Formula; Space group; System; Functional; Remark; Result
Sc8C3NS3; R-3m; In substituting for Sc (6-fold site), 1 in 16; r²SCAN+SOC; doubtful: it includes the strain energy of another functional's geometry; substitution energy 4.01 eV
CaNiIn2; -; (001) film, about 8 Å thick, with Cd for the outermost In; HSE06 hybrid DFT; -; calculated band gap 0.00 eV
ZrTiGe2O8; Cm; neutral Ge vacancy (6-fold site), 36-atom cell; HSE06 hybrid DFT; -; "calculated widest gap near the Fermi level 1.436 eV; calculated gap between filled and empty levels 0.442 eV; net spin moment of the cell 4 μB; largest spin moment on one atom 0.956 μB"
S1 Si1 U1; P4/nmm, No. 129; -; r2SCAN meta-GGA; -; "density of states within about 0.4 eV of the Fermi level 0.927 states/eV per atom; spin polarisation near the Fermi level 76.85 %; largest spin moment on one atom 2.061 μB"
Mn3 Rh2 Se8; C2/m, No. 12; -; r2SCAN meta-GGA; not the ground state; "density of states within about 0.4 eV of the Fermi level 0.251 states/eV per atom; spin polarisation near the Fermi level 55.44 %; largest spin moment on one atom 4.461 μB"
Nb1 S8 Ta2 W1; Pmm2, No. 25; arsenic on the sulfur site (site 4 of 4), 1 in 32; HSE06+D3(BJ); -; density of states within about 0.4 eV of the Fermi level 0.386 states/eV per atom
Pt3 Si8 Ti4 Zr1; Pm, No. 6; palladium on the platinum site (site 2 of 3), 1 in 6; r2SCAN meta-GGA; -; "lattice constant a 7.172 Å; lattice constant b 3.648 Å; lattice constant c 9.488 Å; mean distance from the doped site to its 7 nearest neighbours 2.586 Å; change in volume per atom 0.051 %"
Hf2 Mg3 N6 Ta1; C2/m, No. 12; neutral magnesium-on-hafnium antisite, 36-atom cell; DFT (PBEsol); -; density of states within about 0.4 eV of the Fermi level 0.092 states/eV per atom
Ga2 La3 Ni4; C2/m, No. 12; -; rev-vdW-DF2; -; density of states within about 0.4 eV of the Fermi level 0.810 states/eV per atom
Cu1 Ni1 Sb2; P-3m1, No. 164; (11-20)-oriented surface, 8.1 Å film; r²SCAN+rVV10; -; work function 4.65 eV
Au5 In6 Sb4; P1, No. 1; cadmium on the indium site (site 5 of 6), 1 in 12; r2SCAN meta-GGA; -; substitution energy -0.04 eV
La2Co3RhPt6; C2/m; -; r2SCAN meta-GGA; not the ground state; bulk modulus 164 GPa